DFT results

* U3O8 (P-62m), (10-10) surface, 5.9 Å film: r2SCAN (remark: doubtful: it includes the strain energy of another functional's geometry) surface formation energy 0.90 J/m²